When KVCl2F (P4/mmm) is calculated with r²SCAN+U, the largest sphere-integrated spin magnetisation is 2.21 μ_B.
When orthorhombic Cr3GaC (Cmcm) is calculated with r2SCAN, the largest sphere-integrated spin magnetisation is 2.16 μ_B and the energy of the lowest competing magnetic order relative to the lowest altermagnetic order is -131 meV per magnetic atom.
We ran r2SCAN on rhombohedral ScZr4Ni5Sn5 (R3m) and found that its average QTAIM atomic volume of Sc is 11.6 Å^3, its average QTAIM atomic volume of Zr is 15.1 Å^3, its average QTAIM atomic volume of Ni is 17.6 Å^3 and its average QTAIM atomic volume of Sn is 25.3 Å^3.
When monoclinic Ba6RhAu (C2/m) is calculated with r²SCAN+rVV10, the interband ε2 at 0.5 eV is 41, the interband ε2 at 0.75 eV is 28, the interband ε2 at 1 eV is 24, the interband ε2 at 1.25 eV is 18, the interband ε2 at 1.5 eV is 15 and the interband ε2 at 2 eV is 9.8.